Computed values

AuGaSeS (#5)
functional: r²SCAN+D3(BJ)
remark: doubtful
hole mass (harmonic mean over directions): 0.600 m_e

Li₂Ga₂SeTe₃ (#5)
functional: SevenNet-l3i5 (machine-learned potential)
shear modulus (Hill average): 12.20 GPa
Young's modulus (Hill average): 31.90 GPa
Poisson's ratio (Hill average): 0.307
longitudinal speed of sound in a polycrystal: 3.158 km/s
transverse speed of sound in a polycrystal: 1.667 km/s
elastic Debye temperature: 180.4 K

CdZn₅S₄Se₂ (#156)
functional: r2SCAN meta-GGA
lowest optical phonon at the zone centre (negative if imaginary): 31.38 cm⁻¹
mean lattice thermal conductivity at 300 K: 9.125 W/(m K)
lattice thermal conductivity across the c axis at 300 K: 10.33 W/(m K)
mean lattice thermal conductivity at 300 K with a single isotope of each element: 9.473 W/(m K)

Y₃PS₂ (#71)
functional: r2SCAN meta-GGA
density of states within about 0.2 eV of the Fermi level: 0.350 states/eV per atom
shear modulus (Hill average): 60.35 GPa
Young's modulus (Hill average): 149.4 GPa
Poisson's ratio (Hill average): 0.237
longitudinal speed of sound in a polycrystal: 6.168 km/s
transverse speed of sound in a polycrystal: 3.619 km/s